Calculated properties

| Crystal | Space group | Method | Result |
|---|---|---|---|
| Zr4PdZn | P4/mmm | r²SCAN | bare conduction-electron plasma energy Ep 3.66 eV; minimum unscreened ħω_p over polarizations 3.07 eV; lowest bulk plasmon energy 15.28 eV; plasmonic figure of merit −ε′/ε″ at 633 nm 0.05; fraction of incident sunlight absorbed by an opaque specimen 40 %; luminous transmittance of a 10 nm thick film 17 % |
| CsHf₂(AsO₄)₃ | R3̄c | r²SCAN | energy separation ΔE to the next valence band 0.00 eV |